Calculated properties

When cubic Cu3As (Pm-3m, No. 221) is calculated with LDA (remark: without LO-TO splitting), the highest optical phonon frequency at Γ is 365 1/cm.
We ran PBEsol on tetragonal In2PdNi (P4/mmm, No. 123) ([001]–[100] shear strain: +2.25%) and found that its electronic density of states near the Fermi level (within about 0.2 eV) is 0.401 states/eV per atom, its Fermi-surface average of v_F is 7.844 10⁵ m/s, its strain energy E_s is 1.536 meV per atom and its τ_shear is 1.385 GPa.